K2NiF4-type Sr₂VO₄ (110) surface, terminated by half a layer of O over Sr₂VO₂ by DFT-r2SCAN -> surface formation energy 0.96 J/m²
As1 Bi2 S2 (100) surface (space group C2/m), terminated by S over Bi and As by r2SCAN+rVV10 -> surface formation energy 0.63 J/m²
Ba4 In2 O7 (021) surface (space group Cmcm), terminated by half a layer of In over Ba by r2SCAN+rVV10 -> surface formation energy 0.90 J/m²
β-FeSO₄ (110) surface, terminated by O over O by r2SCAN+U -> surface formation energy 0.55 J/m²
SrVO3 (space group P21/m), (010) surface, ending in SrVO3 over SrVO3 by r2SCAN+U -> surface formation energy 0.74 J/m²
tetragonal MnCuAs (space group P4/nmm), (100) surface, ending in MnCuAs over MnCuAs by DFT-r2SCAN -> surface formation energy 1.03 J/m²
Ag1 Li2 Pb1 (100) surface (space group F-43m), terminated by half a layer of LiAg over LiPb by DFT-r2SCAN -> surface formation energy 0.78 J/m²
B2 Co1 O6 Sn1 (0001) surface (space group R-3), terminated by half a layer of Co over BO₃ by r2SCAN+U -> surface formation energy 1.08 J/m²
NbTe4 (space group P4/ncc), (100) surface, ending in 2 Te over Te by r2SCAN+rVV10 -> surface formation energy 0.34 J/m²
Ba2Cu(OH)6 (space group P21/c), (10-1) surface, ending in H over O by DFT-r2SCAN -> surface formation energy 0.39 J/m²
β′-MgAg (110) surface, terminated by MgAg over MgAg by DFT-r2SCAN -> surface formation energy 0.95 J/m²
URhGa5 (space group P4/mmm), (001) surface, ending in half a plane of Rh over 2 Ga by DFT-r2SCAN -> surface formation energy 1.53 J/m²
In1 P1 Pt5 (101) surface (space group P4/mmm), terminated by half a layer of Pt over Pt and Pt by DFT-r2SCAN -> surface formation energy 1.67 J/m²
Ir1 Mg1 P1 (001) surface (space group P2₁/c), terminated by P over Mg by DFT-r2SCAN -> surface formation energy 1.45 J/m²
D019 Fe₃Ga (0001) surface, terminated by Fe₃Ga over Fe₃Ga by DFT-r2SCAN -> surface formation energy 1.87 J/m²
B1 AlN (110) surface, terminated by AlN over AlN by DFT-r2SCAN -> surface formation energy 3.52 J/m²
Dy1 O4 Ta1 (010) surface (space group P2/c), terminated by 2 O over Dy by DFT-r2SCAN -> surface formation energy 0.86 J/m²
Al1 Fe1 Ga4 (101) surface (space group I4/mcm), terminated by half a layer of Ga₂Al over Ga, Fe, Ga, Ga₂Al and Ga by DFT-r2SCAN -> surface formation energy 1.10 J/m²
Al1 O4 W1 (100) surface (space group Cmmm), terminated by O over AlWO₂ by r2SCAN+U -> surface formation energy 1.96 J/m²
Ir5Sn7 (space group I4mm), (110) surface, ending in half a plane of Sn over Sn by DFT-r2SCAN -> surface formation energy 1.32 J/m²
Fe₂AlO₄ spinel (110) surface, terminated by half a layer of FeO₂ over FeAlO₂ by DFT-r2SCAN -> surface formation energy 1.33 J/m²
Ba2 F1 Fe1 O3 (001) surface (space group P4/nmm), terminated by F over Ba by r2SCAN+U -> surface formation energy 0.33 J/m²
ZnPt3O6 (space group Cmmm), (110) surface, ending in half a plane of ZnPt over 2 O by DFT-r2SCAN -> surface formation energy 2.13 J/m²
bixbyite Lu₂O₃ (111) surface, terminated by 3 O over 3 O and 3 O by DFT-r2SCAN -> surface formation energy 1.17 J/m²